Computed values

- MgCdY6Al4 [P4/mmm], 1 + 1 superlattice: LDA (remark: doubtful: it includes the strain energy of another functional's geometry) formation energy per atom -0.39 eV per atom
- NiIr2Si2 [No. 164]: PBEsol formation energy per atom -0.59 eV per atom